Calculated properties

BaCu₂Te₂ (Pnma)
functional: r²SCAN+rVV10
incompressibility: 55 GPa

BaSm₂Mo₄O₁₆ (C2/c)
functional: HSE06 hybrid DFT
remark: 4f levels left out
calculated band-gap energy: 5.02 eV

SrGaAsO (P6₃mc)
functional: r²SCAN+rVV10
incompressibility: 68 GPa

βII-Li₂CoSiO₄
functional: r²SCAN+U
formation energy from the elements: -2.45 eV per atom

Mg₄Se₃S (R3m), Si(S)
functional: r²SCAN+rVV10, against HSE06's band edges
donor CTL below the CB minimum: 2.34 eV
energy of the defect's acceptor level (E_VBM = 0): 2.39 eV
energy separation between the deepest defect level and the nearest band edge: 1.35 eV
peak emission energy E_em of the defect: 0.70 eV
classical carrier capture barrier ΔE_b: 0.07 eV

Tl₂Cu₂SnTe₄ (Ibam), (112)-oriented surface
functional: r²SCAN+rVV10
surface energy per unit area: 0.33 J m-2

Sr6HoSc(BO3)6 (R-3)
functional: r2SCAN meta-GGA
remark: 4f moments left out
total magnetic moment per atom: 0.00 Bohr magnetons per atom

CrSi₈As₇S₈ (P1), (01-1)-oriented surface
functional: r²SCAN+rVV10
remark: may be polar
surface energy per unit area: 0.35 J m-2

antiperovskite Ca3SnO (Pm-3m), (110) surface
functional: RPBE
E_ad of O using RPBE: -1.45 eV

VNi (I4₁/amd), (112)-oriented surface
functional: r2SCAN meta-GGA
electron work function: 4.63 eV

CsMoO₂F₃ (Imma), (001)-oriented surface
functional: r²SCAN+rVV10
surface energy per unit area: 0.23 J m-2

TbMgGa (P-62m), (10-10)-oriented surface
functional: r2SCAN meta-GGA
remark: on the TbMgGa side of (10−10), next to Ga and Tb
r2SCAN E_act for H₂_ads dissociation: 0.07 eV
r2SCAN saddle-point energy for H₂ dissociation: -0.23 eV

Ca₃AsN (Pnma)
functional: a learned potential, harmonic, on a structure that the potential relaxed and DFT didn't
frequency of the softest zone-centre optic mode with a machine-learning interatomic potential (negative when imaginary): 38 cm⁻¹
highest Γ-point phonon frequency without LO-TO splitting (machine-learning potential): 507 cm⁻¹
MLIP-predicted frequency of the softest cell-doubling mode (negative for an unstable mode): 35 cm⁻¹
MLIP minimum phonon frequency ω_min (negative if imaginary, otherwise 0): 0 cm⁻¹
maximum phonon frequency (machine-learning potential): 508 cm⁻¹
first moment of the normalised phonon DOS from a machine-learned potential: 220 cm⁻¹

Nd2GeP (Cmcm)
functional: HSE06 hybrid DFT
theoretical density: 6.38 g/cm³
energy relative to competing phases: -4 meV per atom

Lu₈Y₇VO₂₄ (P-3m1), (010)-oriented surface
functional: r2SCAN meta-GGA
surface energy per unit area: 1.33 J m-2

Mg2CdZn2Se5 (I-4m2)
functional: r²SCAN+rVV10
incompressibility: 58 GPa